Calculated properties

Compound	Case	Functional	Remark	Base-10 logarithm of the forward reaction rate constant in s⁻¹ at 200 °C	Base-10 logarithm of the forward reaction rate constant in s⁻¹ at 300 °C	Base-10 logarithm of the forward reaction rate constant in s⁻¹ at 400 °C
the reaction AlH(CH3)2* → AlH(CH3)* + CH3* on Al-terminated γ-TiAl(110) precovered with 3.7 CH3CH(CH3)O per nm²	1.37 nm² cell	harmonic transition-state theory on rev-vdW-DF2	this method missed its lab check on clean surfaces' barriers; an adsorbed state may be short-lived; the layer rearranges into a higher form than its reference, and a lower one may exist; the search may have missed a lower arrangement of the layer; the barrier may be far too high, as the top wasn't joined to the reactant; no saddle, as the path falls straight to the products; further bonds break past the saddle	4.4	5.8	6.8
reaction AlI3* → AlI2* + I* on Al-terminated θ-CuAl2(001) precovered with 2.2 Me-amd per nm²	1.83 nm² cell, Me-amd: N,N'-dimethylacetamidinate	harmonic transition-state theory on RPBE//rev-vdW-DF2	the layer rearranges into a higher form than its reference, and a lower one may exist; the layer has a lower arrangement that the search missed; may be too fast, as any rise to the separated fragments isn't counted	5.8	7.0	7.8